Computed values

compound & symmetry & functional & result \\
\hline
ScAg3In & Cmcm & r²SCAN & volume 18.7 Å³/atom \\
RbSi$_2$O$_4$(OH) & Pna2$_1$, no. 33 & r2SCAN + SOC & r2SCAN gap with SOC 5.60 eV \\
MgRh3(SO4)6 & R3 & HSE06 & calculated direct gap E$_g$^dir 0.72 eV \\
C$_{16}$H$_{19}$OP & P2$_1$, no. 4 & r2SCAN+rVV10 & volume 9.1 Å³/atom \\